## Sn2Ge3Se2Te3 (space group R3m), neutral Se-on-Te antisite (next to 3 Ge), 40-atom cell, from the pure elements
DFT (PBEsol) results
E_form: -0.25 eV

## Hf₆Zr₂N (space group Fm3̄m), (1 1 1) face, 20.6 Å thin film
MACE-MPA-0 (machine-learned potential) results
surface energy: 1.54 J/m^2

## Ti2InN (space group P63/mmc), (10-10) surface, 7.9 Å film
HISS results
computed energy band gap: 0.00 eV
measured: bulk Ti2InN (Cr2AlC type, P63/mmc): band gap 0 eV (a metal, no gap)

## Yb₃Cu₄Si₄ (space group C2/m), neutral Yb-on-Cu antisite defect, 33-atom simulation cell
DFT (r2SCAN) results
mean outward relaxation of the nearest neighbours around the defect: 0.196 Å
displacement d_max of the most displaced host atom: 0.346 Å

## NbV6Mo2, (001) film, about 9 Å thick (on the ordered crystal's own axes), with Cr for the outermost V
DFT (PBEsol) results
WF: 4.04 eV

## TaRuFeAl (space group F4̄3m)
DFT (PBEsol) results
computed energy band gap: 0.16 eV

## ordered GaSc₁.₅Al₀.₅N₂P (space group Cm)
DFT (r2SCAN) results
E_form: -0.96 eV per atom

## PdTeI₂, S incorporated on the I sublattice (2-fold site) in a sheet, S doping level: 6.25%
DFT (r2SCAN) results
remark: doubtful
WF: 6.06 eV

## In2PAs (space group P4/mmm)
PBEsol+D3(BJ) results
electronic DOS in a window of about ±0.2 eV centered on the Fermi energy: 0.528 states/eV per atom
mean Fermi velocity ⟨vF⟩: 7.021 10⁵ m/s

## TaRuPt₂ (space group P4/mmm), neutral vacant Ta site, 32-atom simulation cell
DFT (PBEsol) results
electronic DOS in a window of about ±0.4 eV centered on the Fermi energy: 0.684 states/eV per atom

## TaPd₈ (space group I4/mmm), (1 0 0) face, 16.5 Å thin film
v2-sregTM results
computed energy band gap: 0.00 eV

## Ga₃Al₃P₄As₂ (space group P3m1), neutral vacant P site (site 1 of 4), 48-atom simulation cell
DFT (PBEsol) results
remark: doubtful: the moment doesn't fit the electron count, so bands are partly filled on this k-mesh
computed energy separation between the highest filled and lowest empty states: 0.000 eV